First-principles data

Task: estimate the DFT (r2SCAN) result for Ta5Au [C2/m] (remark: without LO-TO splitting).
Answer: highest Γ-point phonon frequency 182 cm^-1

Task: estimate the DFT (PBEsol) result for LaCuAuAg [R3m].
Answer: Debye characteristic temperature from elastic data 187.7 K

Q: What does DFT (PBEsol) give for KRhO2 [Fd-3m]?
A: The Poisson's ratio (Voigt–Reuss–Hill average) is 0.257, the speed of sound (longitudinal, polycrystalline) is 6.596 km/s, the polycrystalline transverse sound velocity is 3.772 km/s and the Debye characteristic temperature from elastic data is 543.0 K.

Q: What does DFT (LDA) give for SrGe2BrCl5 [Cm] (remark: doubtful)?
A: The hole eff. mass (directional harmonic avg.) is 1.668 m_0.

Task: estimate the DFT (PBEsol) result for Mg2ScSn [P4/mmm].
Answer: C13 28.88 GPa, C33 108.5 GPa, C44 50.62 GPa, free-carrier plasma energy averaged over all directions 4.506 eV, ω_p (basal plane) 4.650 eV and c-axis unscreened plasma energy 4.204 eV

Task: estimate the DFT (r2SCAN) result for chalcopyrite copper gallium disulfide (biaxially strained by +1.5% in the (001) plane, cell otherwise fixed).
Answer: calculated minimum direct band gap 1.094 eV
In experiments on unstrained CuGaS2 (I-42d), the band gap is 2.4 eV.

Task: estimate the DFT (LDA) result for SrMg2F6 [P-31m].
Answer: electron effective mass 0.53 m_0

Task: estimate the r2SCAN+D3(BJ)-ATM result for TaPd3Si2 [P4/mmm].
Answer: volume 14 A^3/atom